compound	symmetry	case	method	remark	result
trigonal In2GaAsSb2	#156	-	GGA-PBE	-	lowest zone-center optical phonon frequency (negative if imaginary) 33.92 cm^-1
trigonal ordered ScIn0.5Ga0.5O3	#164	uniaxial strain ∥ [11-20]: +1.5%	GGA-PBEsol	-	hole effective mass (harmonic mean over directions) 0.636 m0
cubic TiPtSi	#216	uniaxial strain ∥ [001]: -1%	B3LYP	-	calculated smallest valence-to-conduction band gap at the same k-point 2.941 eV
tetragonal TaSiGe2	#115	-	GGA-PBEsol	doubtful	DOS within ~0.4 eV of EF 0.675 states/eV per atom
Co2GeSi	P21	-0.75% uniaxial strain along [100]	r²SCAN	-	elastic strain energy 0.539 meV per atom; uniaxial stress σ (positive in tension) -2.013 GPa
trigonal Y3Sc2GaN6	#156	+1.6% biaxial strain parallel to (11-20)	GLLB-SC	-	calculated E_gap 1.68 eV
Ru3Co6Ag5	P3m1	-	GGA-PBEsol	-	calculated E_gap 0.00 eV
monoclinic MoSeTe	#6	+1.6% biaxial strain parallel to (001), zero out-of-plane strain	rev-vdW-DF2	-	conduction-band effective mass 0.77 m0
LaTa3O9	C2/m	+2% uniaxial strain along [010]	GGA-PBEsol	-	elastic strain energy 3.592 meV per atom; uniaxial stress σ (positive in tension) 4.290 GPa
trigonal ZrSn4S8Se2	#156	-	PET-MAD-S 1.6+D3(BJ) (machine-learned potential)	-	elastic tensor component C44 10.16 GPa
monoclinic NaGaP2S7	#5	-	PET-OMat-S (machine-learned potential)	without LO-TO splitting	highest optical phonon frequency at Γ 573 cm^-1
rhombohedral ordered AlP0.6As0.4	#160	uniaxial strain ∥ [0001]: -1%	HSEsol	-	calculated smallest valence-to-conduction band gap at the same k-point 2.837 eV
CoPt4Pd3Si8	Pm	-	PET-OMat-S (machine-learned potential)	-	lowest zone-center optical phonon frequency (negative if imaginary) 30.67 cm^-1
Ni3Pd	P63/mmc	-	MEAM (force field)	-	lowest zone-center optical phonon frequency (negative if imaginary) 114.8 cm^-1
rhombohedral Rb2K2PCl	#166	-	PBE+SOC	doubtful	DOS within ~0.2 eV of EF 0.183 states/eV per atom
orthorhombic silica	#20	-	GGA-PBEsol	doubtful	hole effective mass (harmonic mean over directions) 2.438 m0
trigonal WSnTe4	#156	-	optB88-vdW	-	DOS within ~0.2 eV of EF 0.651 states/eV per atom
Mo4RuCo	R-3m	-	GGA-PBEsol	-	cell parameter a 3.687 Å; lattice constant c 24.32 Å; calculated density 9.461 g/cc; mean nearest-neighbor separation 2.470 Å; minimum first-shell distance around Mo 2.421 Å; distance from molybdenum to the furthest atom in its first coordination sphere 3.138 Å
rhombohedral ordered CdS0.6Se0.4	#160	-	LDA	-	formation energy per atom -0.61 eV atom⁻¹
NaCdO2	R-3m	-	PW91	-	DOS within ~0.2 eV of EF 1.373 states/eV per atom; mean carrier speed at the Fermi energy 1.155 10⁵ m/s
monoclinic yttrium niobate	#14	+1.2% biaxial strain parallel to (001)	GGA-PBEsol	-	elastic strain energy 2.960 meV per atom; avg. in-plane stress (+ = tension) 3.242 GPa
cubic ordered Zn2Sn0.5Si0.5O4	#216	under +2.4% shear between [110] and [001]	r²SCAN	doubtful: the differences between the cells may be largely numerical noise or rounding	conduction-band effective mass 0.27 m0
monoclinic CuZr	#8	+2.4% biaxial strain parallel to (100), zero out-of-plane strain	GGA-PBEsol	-	mean nearest-neighbor separation 2.666 Å; minimum first-shell distance around Cu 2.571 Å; distance from copper to the furthest atom in its first coordination sphere 3.209 Å
orthorhombic ordered Cd0.25Zn0.75O	#38	-	GGA-PBE	-	lowest zone-center optical phonon frequency (negative if imaginary) 60.34 cm^-1